Calculated properties

ordered CsMg$_{0.5}$Cd$_{0.5}$Br$_3$ in No. 166 by HSE06 -> calculated smallest direct gap 3.66 eV, calculated electronic band gap E$_g$ with SOC included 3.59 eV